First-principles data

Task: estimate the HSE06 hybrid DFT result for FrPtH2 (space group Cmcm).
Answer: ΔEf -0.35 eV atom⁻¹